Simulation summary

Crystal	Space group	Theory	Remark	Mixing enthalpy with respect to I4/m La2ScAlO6 and I4/m Bi2ScAlO6 [meV per atom]
LaBiScAlO6	I-4	SCAN	doubtful: it includes the strain energy of another functional's geometry	-2.394